Calculated properties

## single Co adatom on the uncovered wurtzite ZnO(10-10) surface
r2SCAN+rVV10 results
remark: functionals disagree on its spin
distance to the nearest O atom (at its lowest site): 1.88 Å
height above the clean surface's outermost atom (at its lowest site): 1.47 Å
Bader charge (at its lowest site): 0.37 e
magnitude of its Hirshfeld spin moment (at its lowest site): 2.73 μB